First-principles data

Crystal  Case  Theory  Remark  Result
bare Ge(100) in the p(2×2) buckled-dimer reconstruction  SiH3Cl adsorbed, 1.28 nm² slab cell, gas phase at 10 Pa  transition-state theory on r²SCAN+rVV10  -  log10 of the equilibrium fractional coverage by the intact molecule, ignoring reactions (250 °C) -7.4
methylated amorphous SiO2 (a model of SiOCH), with 2.8 Si-CH3 and 1.4 OH per nm²  AlCl3 adsorbed on a full inhibitor layer of (dimethylamino)trimethylsilane (bound by SiMe3(NMe2) + H* → SiC3H9* + C2H7N; 0.7 per nm²), 1.45 nm² cell, gas at 10 Pa  transition-state theory on ωB97M-V//r²SCAN+rVV10  not checked against measurements; one patch of a glass that a learned potential made; the slab may have a lower form; with estimated vibrations  log10 of the equilibrium fractional coverage by the intact molecule, ignoring reactions (250 °C) -2.1
bare TiN(100)  RuO4 adsorbed on a full inhibitor layer of pyrrole (bound by pyrrole → C4H4N* + ½ H2; 3.9 per nm²), 1.78 nm² cell, gas at 10 Pa  transition-state theory on r²SCAN+rVV10  not checked against measurements; the inhibitors move aside, over an unknown barrier; with estimated vibrations  log10 of the equilibrium fractional coverage by the intact molecule, ignoring reactions (250 °C) 0.0
bare (110) face of molybdenum  tetrakis(dimethylamido)hafnium adsorbed on a full inhibitor layer of bis(dimethylamino)dimethylsilane (bound by SiMe2(NMe2)2 → SiC6H17N2* + ½ H2; 2.0 per nm²), 1.54 nm² slab cell, gas phase at 10 Pa  transition-state theory on optB88-vdW//r²SCAN+rVV10  not checked against measurements; with estimated vibrations  log10 of the equilibrium fractional coverage by the intact molecule, ignoring reactions (250 °C) -7.8
amorphous Al2O3 with 7.2 OH/nm²  ethanol adsorbed, 1.11 nm² slab cell, gas phase at 10 Pa  transition-state theory on r²SCAN+rVV10  not checked against measurements; one patch of a glass that a learned potential made; the slab has a lower form  log10 of the equilibrium fractional coverage by the intact molecule, ignoring reactions (250 °C) -2.6
Cu2O(100) surface bearing 5.6 bridging OH groups per nm², representing the native oxide of copper  tricarbonyl(trimethylenemethane)ruthenium adsorbed, 1.43 nm² slab cell, gas phase at 10 Pa  transition-state theory on optB88-vdW//r²SCAN+rVV10  not checked against measurements  log10 of the equilibrium fractional coverage by the intact molecule, ignoring reactions (250 °C) -6.7
amorphous Si3N4 with 4.3 NH2 and 4.3 NH per 100 Å² of surface  octylphosphonic acid adsorbed, 2.33 nm² slab cell, gas phase at 10 Pa  transition-state theory on optB88-vdW//r²SCAN+rVV10  not checked against measurements; one patch of a glass that a learned potential made; the slab has a lower form  log10 of the equilibrium fractional coverage by the intact molecule, ignoring reactions (250 °C) 0.0
amorphous HfO2 with 6.7 OH/nm²  dichlorobis(cyclopentadienyl)hafnium adsorbed on a full inhibitor layer of (dimethylamino)trimethylsilane (bound by SiMe3(NMe2) + H* → SiC3H9* + C2H7N; 2.5 per nm²), less one molecule per cell,, 1.19 nm² slab cell, gas phase at 10 Pa  transition-state theory on optB88-vdW//r²SCAN+rVV10  not checked against measurements; one patch of a glass that a learned potential made; with estimated vibrations  log10 of the equilibrium fractional coverage by the intact molecule, ignoring reactions (250 °C) -2.1
bare (0001) face of ruthenium  trichloro(cyclopentadienyl)hafnium adsorbed on a full inhibitor layer of aniline (bound by aniline → C6H6N* + ½ H2; 1.9 per nm²), 1.57 nm² slab cell, gas phase at 10 Pa  transition-state theory on rev-vdW-DF2//r²SCAN+rVV10  not checked against measurements; with estimated vibrations  log10 of the equilibrium fractional coverage by the intact molecule, ignoring reactions (250 °C) 0.0
hydroxylated monoclinic ZrO2(-111), with 4.5 bridging OH per nm²  tetrakis(dimethylamido)hafnium adsorbed on a full inhibitor layer of butanal (bound by butanal + H* → C4H9O*; 3.0 per nm²), less one molecule per cell,, 1.33 nm² cell, gas at 10 Pa  transition-state theory on HSE06-D3(BJ)//r²SCAN+rVV10  not checked against measurements; with estimated vibrations  log10 of the equilibrium fractional coverage by the intact molecule, ignoring reactions (250 °C) -0.6
amorphous TiO2 with 4.1 OH/nm²  (2,4-dimethylpentadienyl)(ethylcyclopentadienyl)ruthenium adsorbed, 1.46 nm² slab cell, gas phase at 10 Pa  transition-state theory on rev-vdW-DF2//r²SCAN+rVV10  not checked against measurements; one patch of a glass that a learned potential made  log10 of the equilibrium fractional coverage by the intact molecule, ignoring reactions (250 °C) -2.8
bare W(110)  MoCl5 adsorbed on a full inhibitor layer of butylamine (bound by BuNH2 → C4H10N* + ½ H2; 6.1 per nm²), 1.48 nm² cell, gas at 10 Pa  transition-state theory on rev-vdW-DF2//r²SCAN+rVV10  not checked against measurements; each molecule is taken to wait as the bound ion; the adsorbed precursor is ionized, so this holds only at about one per cell; with estimated vibrations  log10 of the equilibrium fractional coverage by the intact molecule, ignoring reactions (400 °C) -4.0
amorphous WO3 with 4.1 OH per nm² (a model of tungsten's native oxide)  MoCl5 adsorbed on a full inhibitor layer of butylphosphonic acid (bound by BuPO3H2 + OH* → PC4H10O3* + H2O; 1.4 per nm²), 1.46 nm² cell, gas at 10 Pa  transition-state theory on optB88-vdW//r²SCAN+rVV10  not checked against measurements; one patch of a glass that a learned potential made; with estimated vibrations  log10 of the equilibrium fractional coverage by the intact molecule, ignoring reactions (400 °C) -6.6
OH-terminated disordered RuO2 layer on Ru(0001) at 3.8 OH/nm², modelling native ruthenium oxide  tricarbonyl(trimethylenemethane)ruthenium adsorbed on a full inhibitor layer of aniline (bound by aniline + OH* → C6H6N* + H2O; 3.8 per nm²), less one molecule per cell,, 1.57 nm² slab cell, gas phase at 10 Pa  transition-state theory on r²SCAN+rVV10  not checked against measurements; one patch of a glass that a learned potential made; with estimated vibrations  log10 of the equilibrium fractional coverage by the intact molecule, ignoring reactions (250 °C) -5.6
bare C54-TiSi2(001)  MoCl5 adsorbed on a full inhibitor layer of butylphosphonic acid (bound by BuPO3H2 → PC4H10O3* + H*; 3.8 per nm²), 1.57 nm² cell, gas at 10 Pa  transition-state theory on r²SCAN+rVV10  not checked against measurements; each molecule is taken to wait as the bound ion; the adsorbed precursor is ionized, so this holds only at about one per cell; the slab has a lower form; with estimated vibrations  log10 of the equilibrium fractional coverage by the intact molecule, ignoring reactions (400 °C) 0.0
amorphous MoO3 with 4.1 OH per nm² (a model of molybdenum's native oxide)  MoCl5 adsorbed, 1.46 nm² cell, gas at 10 Pa  transition-state theory on rev-vdW-DF2//r²SCAN+rVV10  not checked against measurements; one patch of a glass that a learned potential made  log10 of the equilibrium fractional coverage by the intact molecule, ignoring reactions (250 °C) -4.6